Computed values

a-InGaZnO4, O atom (bonded to 2 Ga and 1 Zn; 3.66 Å from the defect) at interstitial H (charge +1; as a hydroxyl; nearest metals Zn at 2.5 Å, Zn at 2.5 Å, In at 2.6 Å, Zn at 2.7 Å and Ga at 3.1 Å) / HSE06 on r²SCAN geometries (remark: such values missed their lab check; a learned potential made the glass; includes a lasting rearrangement of the glass) / quadrupole coupling C_Q of ¹⁷O 5.34 MHz